DFT results

ωB97M-V//ωB97X-D3(BJ) gives gaseous SeH(SiMe3) (name: hydrido(trimethylsilyl)selenium) (remark: not checked against measurements; the ion is at best metastable) an adiabatic electron affinity (the anion is in loosely held pieces) of -0.59 eV and an anion vertical detachment energy (the anion is in loosely held pieces) of 1.66 eV. PBE0-D3(BJ)//ωB97X-D3(BJ) gives gaseous SiF4(NMe3) (name: tetrafluoro(trimethylamine)silicon) (remark: not checked against measurements; the ion is at best metastable; a dipole-bound anion wouldn't show in this basis) an adiabatic electron affinity (the anion is in loosely held pieces) of -0.65 eV. ωB97M-V//ωB97X-D3(BJ) predicts that gaseous Ti(MeCp)I3 (name: triiodo(methylcyclopentadienyl)titanium) (remark: not checked against measurements; far from the other functionals) has an adiabatic electron affinity of 2.89 eV. r2SCAN-D4//ωB97X-D3(BJ) predicts that gaseous SiO (name: silicon monoxide) (remark: not checked against measurements; more diffuse functions might bind the anion more) has an adiabatic electron affinity of 0.30 eV and an anion vertical detachment energy of 0.33 eV. PBE0-D3(BJ)//ωB97X-D3(BJ) gives gaseous BCl2(OtBu) (name: (tert-butoxy)dichloroborane) (remark: not checked against measurements; the ion is at best metastable; a dipole-bound anion wouldn't show in this basis) an adiabatic electron affinity of -0.20 eV. CCSD(T)//ωB97X-D3(BJ) predicts that gaseous NEt2 (name: diethylaminyl radical) has an adiabatic electron affinity of 0.73 eV. B2GP-PLYP-D3(BJ)//ωB97X-D3(BJ) predicts that gaseous Mo(CO)(CNMe) (name: carbonyl(methyl isocyanide)molybdenum) (remark: not checked against measurements; a ground state's spin is unsure; spin-contaminated) has an adiabatic electron affinity of 1.12 eV. ωB97M-V//ωB97X-D3(BJ) predicts that gaseous FeCpEt (name: (cyclopentadienyl)(ethyl)iron) (remark: not checked against measurements) has an adiabatic electron affinity of 0.71 eV. B2GP-PLYP-D3(BJ)//ωB97X-D3(BJ) predicts that gaseous ZnO (name: zinc monoxide) (remark: the neutral has a lower form) has an adiabatic electron affinity of 2.26 eV. ωB97M-V//ωB97X-D3(BJ) predicts that gaseous Ni(CO)2(PH3) (name: dicarbonyl(phosphine)nickel) (remark: not checked against measurements) has an adiabatic electron affinity of 0.42 eV and an anion vertical detachment energy of 0.55 eV. ωB97M-V//ωB97X-D3(BJ) gives gaseous RuOF4 (name: tetrafluorooxoruthenium) (remark: not checked against measurements; a ground state's spin is unsure) an adiabatic electron affinity of 4.51 eV. r2SCAN-D4//ωB97X-D3(BJ) gives gaseous AlH2Et (name: ethyldihydridoaluminium) (remark: not checked against measurements) an adiabatic electron affinity of 0.40 eV and an anion vertical detachment energy of 1.03 eV. r2SCAN-D4//ωB97X-D3(BJ) gives gaseous Te(vinyl)2 (name: divinyltellurium) (remark: not checked against measurements; the ion is at best metastable) an adiabatic electron affinity of -0.12 eV and an anion vertical detachment energy of 1.21 eV. PBE0-D3(BJ)//ωB97X-D3(BJ) predicts that gaseous SiH3(Me-amd) (name: (N,N'-dimethylacetamidinato)silane) (remark: not checked against measurements; the ion is at best metastable; a dipole-bound anion wouldn't show in this basis) has an adiabatic electron affinity of -0.59 eV. PBE0-D3(BJ)//ωB97X-D3(BJ) gives gaseous SiH (name: silylidyne radical) (remark: this method's mean absolute error is over its lab check's limit) an adiabatic electron affinity of 1.35 eV. PBE0-D3(BJ)//ωB97X-D3(BJ) gives gaseous Ta(NEtMe)3 (name: tris(ethylmethylamido)tantalum) (remark: not checked against measurements; the ion is at best metastable) an adiabatic electron affinity of 0.00 eV and an anion vertical detachment energy of 0.16 eV.